Computed values

We ran r2SCAN+rVV10 on bis(ethylcyclopentadienyl)ruthenium adsorbed on a full inhibitor layer of (dimethylamino)trimethylsilane (bound by SiMe3(NMe2) + H* → SiC3H9* + C2H7N; 3.1 per nm²) on hydroxylated monoclinic HfO2(-111), with 2.3 terminal OH and 2.3 bridging OH per nm² (1.31 nm² cell) (remark: not checked against measurements; crowded by its periodic images) and found that its molecular adsorption energy (negative if bound) is -0.65 eV.

We ran r2SCAN+rVV10 on dicarbonyl(methylcyclopentadienyl)(nitrosyl)molybdenum adsorbed on a full inhibitor layer of acetic acid (bound by AcOH + OH* → C2H3O2* + H2O; 3.4 per nm²), less one molecule per cell, on amorphous SiO2 with 4.1×10¹⁴ OH/cm² (slab cell with a surface area of 1.45 nm²) (remark: not checked against measurements; one patch of a glass that a learned potential made; the slab has a lower form) and found that its molecular adsorption energy (negative if bound) is -0.78 eV.

We ran r2SCAN+rVV10 on H2O adsorbed on a full inhibitor layer of pyridine (bound by pyridine → C5H4N* + H*; 3.8 per nm²) on bare C54-phase TiSi2(001) (slab cell with a surface area of 1.57 nm²) (remark: this method missed its lab check on layers' densities and losses; the slab has a lower form) and found that its molecular adsorption energy (negative if bound) is -0.44 eV.

When tetrakis(dimethylamido)hafnium adsorbed on a full inhibitor layer of imidazole (bound by imidazole → C3H3N2* + ½ H2; 6.1 per nm²), less one molecule per cell, on bare W(110) (1.48 nm² cell) is calculated with rev-vdW-DF2//r2SCAN+rVV10 (remark: not checked against measurements; the inhibitors move aside, over an unknown barrier), the molecular adsorption energy (negative if bound) is -1.02 eV.

We ran r2SCAN+rVV10 on tricarbonyl(2,3-dimethylbutadiene)ruthenium adsorbed on bare NiAl(110) surface (slab cell with a surface area of 0.92 nm²) (remark: not checked against measurements; the adsorbed molecule has a nearly broken bond) and found that its molecular adsorption energy (negative if bound) is -1.68 eV.

When tricarbonyl(trimethylenemethane)ruthenium adsorbed on a full inhibitor layer of aniline (bound by aniline + OH* → C6H6N* + H2O; 3.3 per nm²), less one molecule per cell, on hydroxylated hexagonal La2O3(0001), with 10.0 OH per nm² (1.20 nm² cell) is calculated with optB88-vdW//r2SCAN+rVV10 (remark: not checked against measurements; the slab has a lower form; the surface has many forms, and lower ones may exist), the molecular adsorption energy (negative if bound) is -0.97 eV.

We ran r2SCAN+rVV10 on tetrakis(dimethylamido)hafnium adsorbed on a full inhibitor layer of 1,2-ethanedithiol (bound by ethanedithiol → C2H5S2* + ½ H2; 3.2 per nm²), less one molecule per cell, on clean ruthenium (0001) surface (slab cell with a surface area of 1.57 nm²) (remark: not checked against measurements) and found that its molecular adsorption energy (negative if bound) is -1.14 eV.

We ran rev-vdW-DF2//r2SCAN+rVV10 on tris(methylcyclopentadienyl)yttrium adsorbed on amorphous Si3N4 with surface densities of 4.3 NH2 and 4.3 NH per nm² (slab cell with a surface area of 1.16 nm²) (remark: not checked against measurements; one patch of a glass that a learned potential made; the reference surface relaxed to a lower form; the slab has a lower form) and found that its molecular adsorption energy (negative if bound) is -1.32 eV.

We ran HSE06-D3(BJ)//r2SCAN+rVV10 on MoCl5 adsorbed on a full inhibitor layer of aniline (bound by aniline + OH* → C6H6N* + H2O; 4.9 per nm²) on hydroxyl-covered wurtzite ZnO(0001) (bridging OH coverage 5.6 nm⁻²) (slab cell with a surface area of 1.44 nm²) (remark: not checked against measurements; the adsorbed precursor is ionized, so this holds only at about one per cell; the polar slab has an unscreened field) and found that its molecular adsorption energy (negative if bound) is -0.97 eV.

We ran optB88-vdW//r2SCAN+rVV10 on (1,3-cyclohexadiene)(p-cymene)ruthenium adsorbed on clean molybdenum (110) surface (slab cell with a surface area of 1.12 nm²) (remark: not checked against measurements; crowded by its periodic images; the adsorbed molecule has a nearly broken bond) and found that its molecular adsorption energy (negative if bound) is -4.78 eV.

We ran HSE06-D3(BJ)//r2SCAN+rVV10 on H2 adsorbed on amorphous MoO3 with 4.1 OH per nm² (a model of molybdenum's native oxide), carrying the product of O-H* + Ru(acac)2(CO)2 → O-Ru(acac)(CO)2* + Hacac (slab cell with a surface area of 1.46 nm²) (remark: not checked against measurements; one patch of a glass that a learned potential made; the precursor's own reaction is doubtful) and found that its molecular adsorption energy (negative if bound) is -0.06 eV.

When H2 adsorbed on amorphous Al2O3 with 7.2 OH per nm², carrying the product of O-H* + Ru(acac)2(CO)2 → O-Ru(acac)(CO)2* + Hacac (slab cell with a surface area of 2.22 nm²) is calculated with optB88-vdW//r2SCAN+rVV10 (remark: not checked against measurements; one patch of a glass that a learned potential made; the slab has a lower form), the molecular adsorption energy (negative if bound) is -0.62 eV.

When tetrakis(dimethylamido)hafnium adsorbed on a full inhibitor layer of acetylacetone (enol) (bound by Hacac + OH* → C5H7O2* + H2O; 2.8 per nm²), less one molecule per cell, on Cu2O(100) with 5.6×10¹⁴ cm⁻² bridging OH (copper native oxide model) (slab cell with a surface area of 1.43 nm²) is calculated with rev-vdW-DF2//r2SCAN+rVV10 (remark: not checked against measurements), the molecular adsorption energy (negative if bound) is -0.89 eV.

When bis(acetylacetonato)dicarbonylruthenium adsorbed on bare TiN(100) (1.78 nm² cell) is calculated with rev-vdW-DF2//r2SCAN+rVV10 (remark: not checked against measurements; the adsorbed molecule has a nearly broken bond), the molecular adsorption energy (negative if bound) is -2.96 eV.

When H2 adsorbed on amorphous TiO2 with 4.1 OH per nm², carrying the product of O-H* + MoO2Br2 → O-MoO2Br* + HBr (1.46 nm² cell) is calculated with rev-vdW-DF2//r2SCAN+rVV10 (remark: not checked against measurements; one patch of a glass that a learned potential made; the precursor's own reaction is doubtful), the molecular adsorption energy (negative if bound) is -0.08 eV.

When tricarbonyl(2,3-dimethylbutadiene)ruthenium adsorbed on a-Si2N2O with mixed termination (1.7 NH2 + 3.4 OH + 3.4 NH per nm²) (slab cell with a surface area of 1.18 nm²) is calculated with HSE06-D3(BJ)//r2SCAN+rVV10 (remark: not checked against measurements; one patch of a glass that a learned potential made; the slab has a lower form), the molecular adsorption energy (negative if bound) is -0.88 eV.

When bis(ethylcyclopentadienyl)ruthenium adsorbed on a full inhibitor layer of p-toluidine (bound by toluidine → C7H8N* + ½ H2; 4.0 per nm²), less one molecule per cell, on bare Cu(111) (1.48 nm² cell) is calculated with optB88-vdW//r2SCAN+rVV10 (remark: not checked against measurements), the molecular adsorption energy (negative if bound) is -1.02 eV.

We ran optB88-vdW//r2SCAN+rVV10 on HfCl4 adsorbed on a full inhibitor layer of aniline (bound by aniline → C6H6N* + ½ H2; 3.9 per nm²), less one molecule per cell, on bare c-TaN(100) (distorted) (slab cell with a surface area of 1.54 nm²) (remark: not checked against measurements; its electronic state is in doubt; the ideal slab's distortion is peculiar to this cell) and found that its molecular adsorption energy (negative if bound) is -2.67 eV.

We ran r2SCAN+rVV10 on tricarbonyl(2,3-dimethylbutadiene)ruthenium adsorbed on bare TiC(100) (1.21 nm² cell) (remark: not checked against measurements) and found that its molecular adsorption energy (negative if bound) is -2.12 eV.

We ran optB88-vdW//r2SCAN+rVV10 on bis(acetylacetonato)dicarbonylruthenium adsorbed on w-CoO(0001) with a bridging OH density of 5.7 × 10¹⁴ cm⁻² (Co native oxide model) (slab cell with a surface area of 1.40 nm²) (remark: not checked against measurements; a lower, reacted state exists; this method nearly closes the oxide's gap) and found that its molecular adsorption energy (negative if bound) is -1.11 eV.

We ran RPBE//r2SCAN+rVV10 on H2 adsorbed on a full inhibitor layer of 3-hexyne (bound by hexyne → C6H9* + ½ H2; 3.0 per nm²) on clean platinum (111) surface (slab cell with a surface area of 1.67 nm²) (remark: r2SCAN+rVV10 missed its lab check on layers' densities and losses) and found that its molecular adsorption energy (negative if bound) is 0.03 eV.

When MoO2Cl2 adsorbed on hydroxylated rutile SnO2(110), with 4.7 terminal OH and 4.7 bridging OH per nm² (1.29 nm² cell) is calculated with ωB97M-V//r2SCAN+rVV10 (remark: not checked against measurements; sensitive to the slab's thickness), the molecular adsorption energy (negative if bound) is -1.08 eV.

We ran r2SCAN+rVV10 on MoO2Cl2 adsorbed on a full inhibitor layer of butanethiol (bound by BuSH → C4H9S* + ½ H2; 7.0 per nm²) on clean rhodium (111) surface (slab cell with a surface area of 0.99 nm²) (remark: not checked against measurements; r2SCAN+rVV10's magnetism here may be an artefact) and found that its molecular adsorption energy (negative if bound) is -0.54 eV.

We ran rev-vdW-DF2//r2SCAN+rVV10 on RuO4 adsorbed on Si0.5Ge0.5(100)-(2×1) slab with one H adsorbed on each atom of the surface dimers (slab cell with a surface area of 1.22 nm²) (remark: not checked against measurements; a lower, reacted state exists; one random arrangement of the alloy) and found that its molecular adsorption energy (negative if bound) is -0.41 eV.

When tetrakis(dimethylamido)hafnium adsorbed on clean tantalum (110) surface (slab cell with a surface area of 1.23 nm²) is calculated with rev-vdW-DF2//r2SCAN+rVV10 (remark: this method missed its lab check on desorption), the molecular adsorption energy (negative if bound) is -2.86 eV.